monoclinic hafnium(IV) oxide (space group P2₁/c, #14), niobium-nitrogen pair (Nb(Hf)–Nᵢ) by r2SCAN (remark: Nb_Hf–N_i can rearrange into a lower defect) → metastable transition level ε(+2/+1) measured from the VBM 1.48 eV, metastable transition level ε(+1/0) measured from the VBM 1.37 eV, metastable transition level ε(0/−1) measured from the VBM 3.21 eV
monoclinic zirconium(IV) oxide (space group P2₁/c, #14), chlorine-oxygen pair (Cl(O)–Oᵢ) by r2SCAN (remark: Cl_O–O_i(+3) has rearranged away from the named sites) → metastable transition level ε(+3/+2) measured from the VBM 0.75 eV